CsRb3Tl2Ag2Te4 [Pm] by PBE0-1/3 => Debye temperature (elastic) 110.5 K
TiPt2Ag [I4/mmm] by DFT-PBEsol => Debye temperature (elastic) 333.6 K
LiIn2NbO6 [R3] by DFT-PBEsol => Debye temperature (elastic) 402.6 K
Ca4PBr5 [C2/m] by DFT-PBEsol => Debye temperature (elastic) 215.1 K
Mg2SiGeO6 [C2/m] by DFT (LDA) => Debye temperature (elastic) 775.7 K
ZrAuZn [P63/mmc] by DFT-PBEsol => Debye temperature (elastic) 285.3 K
Hf3Se [Cmcm] by DFT-PBEsol => Debye temperature (elastic) 249.9 K
GaAl3N3P [Amm2] by DFT-PBEsol => Debye temperature (elastic) 666.1 K